Calculated properties

Q: What does rev-vdW-DF2 give for a 5-layer stack of WSe2 in AbA BcB AbA BaB CbC stacking (sites lettered from the bottom, anions in capitals) (remark: not checked against measurements)?
A: The calculated electronic band gap is 1.04 eV.

Q: What does r2SCAN+rVV10 give for layered perovskite Sr3Ti2O7 (Ruddlesden-Popper type) with Ba occupying 2 of the Sr sites in every 2 formula units (stress-free I4/mmm cell, most stable atomic arrangement found) (remark: not checked against measurements)?
A: The calculated electronic band gap is 2.27 eV.

Q: What does HSE06 on r2SCAN+rVV10 geometries give for Ga-substituted wurtzite Al0.75Sc0.25N (8.33% cation-site substitution) ((0001) film, -3% epitaxial strain, one Al32Sc12Ga4N48 SQS supercell) (remark: this method missed its lab check)?
A: The calculated electronic band gap (counting any defect levels) is 4.94 eV.

Task: estimate the HSE06 on r2SCAN+rVV10 geometries result for Gd-substituted wurtzite Ga0.75Sc0.25N (4.17% cation-site substitution) (unstressed, one Ga34Sc12Gd2N48 SQS, uniform polarity inversion across the flat-layer hexagonal state) (remark: 4f levels left out).
Answer: calculated electronic band gap (at the transition state) 2.59 eV

Task: estimate the DFT-LDA result for polar orthorhombic Hf0.5Zr0.5O2 (space group 29) with cation-site Co at 9.38% and compensating O vacancies on 4.69% of the O sublattice (fully relaxed Zr15Hf14Co3O61 supercell, one special quasi-random structure) (remark: not checked against measurements).
Answer: calculated electronic band gap (counting any defect levels) 0.02 eV

Task: estimate the HSE06 on r2SCAN+rVV10 geometries result for ytterbium-doped HfO2, antipolar orthorhombic phase (Pbca), 18.8% of cation sites doped, 4.69% of oxygen sites vacant as compensation (fully relaxed Hf26Yb6O61 supercell, one special quasi-random structure) (remark: not checked against measurements; the antipolar phase is strongly distorted; 4f levels left out).
Answer: calculated electronic band gap (counting any defect levels) 5.75 eV

Task: estimate the r2SCAN+rVV10 result for P42/nmc tetragonal ZrO2, Gd on 6.25% of cation sites, compensating O vacancies on 1.56% of O sites (-1% biaxial strain relative to the polar phase's (111) plane, lowest-energy orientation for this phase, one Zr30Gd2O63 SQS cell) (remark: not checked against measurements; 4f levels left out).
Answer: calculated electronic band gap (counting any defect levels) 4.52 eV

Task: estimate the r2SCAN+rVV10 result for the (21-30)-oriented 180° domain wall in InN with the wurtzite structure (at -4% biaxial strain transverse to the polar axis, IDB* domain wall, kink-to-kink distance 2½ cells, step carried by the kinks already present) (remark: not checked against measurements; one structure has almost no gap; small changes of the gap are unreliable).
Answer: calculated electronic band gap (of a single domain, on the supercell's k-mesh) 0.00 eV, calculated electronic band gap (with the walls, on the supercell's k-mesh) 0.01 eV, valence-band edge shift with respect to the single domain 0.00 eV and CBM relative to the single-domain CBM 0.01 eV

Q: What does r2SCAN+rVV10 give for perovskite GdScO3 ((001) film at -3% biaxial strain, space group P21/m) (remark: not checked against measurements; 4f levels left out)?
A: The calculated electronic band gap is 4.91 eV.

Task: estimate the rev-vdW-DF2 result for a 5-layer stack of WS2 in AbA CaC BcB CbC BaB stacking (stacking written from the bottom layer up, anion sites capitalized) (remark: not checked against measurements).
Answer: calculated electronic band gap 1.06 eV

Q: What does HSE06 on r2SCAN+rVV10 geometries give for monoclinic (P21/c) ZrO2 with Ge on 6.25% of the cation sites (clamped to the polar phase's (001) plane at +3% biaxial strain, in its own lowest orientation, one quasi-random Zr30Ge2O64 cell) (remark: not checked against measurements)?
A: The calculated electronic band gap (counting any defect levels) is 5.19 eV.

Task: estimate the HSE06 on r2SCAN+rVV10 geometries result for wurtzite-phase GaN ((0001) layer under equibiaxial strain of -1%, domain-wall-free polarity inversion through the h-BN-like layered structure).
Answer: calculated electronic band gap (at the transition state) 3.55 eV

Q: What does DFT (PBEsol) give for B1-phase Al0.67Sc0.33N with Y occupying 2.08% of cation sites (fully relaxed Al31Sc16YN48 supercell, one special quasi-random structure) (remark: the same calculation in HSE06 missed its lab check)?
A: The calculated electronic band gap (counting any defect levels) is 1.03 eV.

Task: estimate the HSE06 on r2SCAN+rVV10 geometries result for GaN (wurtzite), Mg content 8.33% and Si content 8.33% of cation sites ((0001) film, 0% epitaxial strain, one Ga40Mg4Si4N48 SQS supercell) (remark: this method missed its lab check).
Answer: calculated electronic band gap (counting any defect levels) 3.14 eV

Task: estimate the r2SCAN+rVV10 result for polar orthorhombic (Pca21) Hf0.5Zr0.5O2 with Gd on 6.25% of the cation sites and compensating vacancies on 1.56% of the O sites ((111) film at +2% biaxial strain, one quasi-random Hf15Zr15Gd2O63 cell) (remark: not checked against measurements; 4f levels left out).
Answer: calculated electronic band gap (counting any defect levels) 3.82 eV

Task: estimate the HSE06 on r2SCAN+rVV10 geometries result for an α-PbO2-type (TiO2)_8 cell with Sc occupying 2 and W occupying 1 of the Ti positions (most favorable arrangement found, P1 symmetry, no external stress) (remark: not checked against measurements; the α-PbO2-type cell's phonons weren't tested).
Answer: calculated electronic band gap 4.18 eV